Calculated properties

Q: What does r2SCAN+rVV10 give for LuY<sub>3</sub>Cu<sub>4</sub>Ge<sub>2</sub>Si<sub>2</sub> (space group Cmcm, No. 63)?
A: The density ρ is 6.76 g cm⁻³, the decomposition energy ΔE<sub>d</sub> (compound minus competing phases) is 5 meV/atom, the energy of cohesion is 5.07 eV atom⁻¹ and the total DOS at the Fermi energy is 0.34 per eV per atom.

Q: What does r2SCAN+DMFT at 600 K, paramagnetic give for black dioptase (CuSiO<sub>3</sub>) (double counting: following, bands: r2scan, kelvin: 600)?
A: The DMFT long-time local moment along one axis in the paramagnetic state, maximum over sites is 0.85 μ_B and the largest single-axis instantaneous local moment from dynamical mean-field theory is 0.93 μ_B.

Q: What does r2SCAN give for Ti<sub>3</sub>Fe<sub>3</sub>GaGe<sub>2</sub> (space group P-62m, No. 189)?
A: The shear modulus is 76 GPa and the tensile modulus is 192 GPa.

Q: What does r2SCAN give for Ca<sub>5</sub>MgFe<sub>4</sub>(CO<sub>3</sub>)<sub>12</sub> (space group P-1, No. 2)?
A: The largest local moment is 3.85 μ_B, the magnetisation μ<sub>0M</sub> is 0.00 T and the energy advantage of parallel spin alignment over the best alternative arrangement is -24 meV per magnetic atom.